crystal, theory, remark, migration barrier of the pair of substitutional Pt and a vacancy on Rh sites [eV]
diffusive transport of platinum in the bulk of rhodium, r2SCAN, this method missed its lab check, 1.91